Q: What does r²SCAN+rVV10 give for Pca2₁ ZrO2 with La on 6.25% and Ta on 6.25% of the cation sites (in-plane lattice fixed to the polar phase's (001) plane at +2% biaxial strain, most stable orientation of this phase, one Zr28La2Ta2O64 special quasirandom structure)?
A: The ECN(La) is 6.8, the d_mean(La), bond length is 2.392 Å, the ECN(Zr) is 6.5, the d_mean(Zr), bond length is 2.152 Å, the ECN(Ta) is 5.9 and the d_mean(Ta), bond length is 2.030 Å.